Simulation summary

PBEsol ΔSCF on r2SCAN+rVV10 geometries gives a C atom (bonded to H and 2 C, and to Mo of the surface; C-C 1.43 to 1.45 Å, C-surface Mo 2.20 Å; one of 2 alike) of intact adsorbed SiPh(OMe)3 on bare Mo(110) (coverage 0.65 per nm²) (remark: its lab check passed, but had no case like this) an EB(C 1s) (EF = 0, calibrated to one experimental line) of 284.08 eV.

r2SCAN+rVV10 gives ZrO₂:Sc (Pca2₁, 12.5% cation-site substitution, 3.12% of O sites vacant for charge balance) (polar-phase (001) in-plane lattice, ε∥ = +2%, this phase in its lowest-energy epitaxial orientation, single quasirandom Zr₂₈Sc₄O₆₂ supercell) a cell volume divided by the number of cation sites of 34.51 Å3 and a mean in-plane stress (tensile positive) of 5.3 GPa.

r2SCAN on HSE06 geometries predicts that a hydrogen interstitial defect (Hᵢ) in germanium-I (at the measured lattice, charge 0, spin 1/2, about D3d symmetry, nucleus: Ge with 4 Ge at 2.43 to 2.45 Å, 5.92 Å from the atom with the most spin, mean of 6 alike) (remark: this charge is never the stable one; probably depends on the cell's size; the isotropic part lacks core polarization) has a ⁷³Ge Fermi contact hyperfine interaction of -17.9 MHz and a ⁷³Ge axial hyperfine parameter b (defined by A∥ = a + 2b) of -0.36 MHz.

DFT (PBEsol) gives HfO₂:Y (Pca2₁, 12.5% cation-site substitution, 3.12% of O sites vacant for charge balance) (Hf₂₈Y₄O₆₂ SQS (one configuration), (111) film strained biaxially by +2%, collective polarization reversal, o-t-o path) (remark: the same calculation in r2SCAN+rVV10 missed its lab check; real films switch at far lower fields) an intrinsic Ec from the steepest slope of the path (forward) of 4.7 MV/cm and a backward-switching intrinsic Ec, from the steepest gradient of the energy–polarization path of 2.3 MV/cm.